Simulation summary

Formula	System	Theory	Remark	Ga 2p core-level binding energy shift relative to the Ga average in the defect-free film [eV]
InGaZnO4 in the amorphous phase	Ga atom (neighbours O at 1.82, 1.90, 1.93 and 2.16 Å; H at 1.79 Å; nearest metal Zn at 2.99 Å; 1.79 Å from the defect) at an O vacancy holding one H (charge +1; as H on metal; the missing O was bonded to 1 In, 2 Ga and 1 Zn; nearest metals Ga at 1.9 Å, Zn at 2.1 Å, In at 2.3 Å, Ga at 2.5 Å and Ga at 2.9 Å)	r2SCAN ΔSCF	not checked against measurements; a learned potential made the glass; without the cell's charged background, about 0.2 eV higher per unit of positive charge	0.19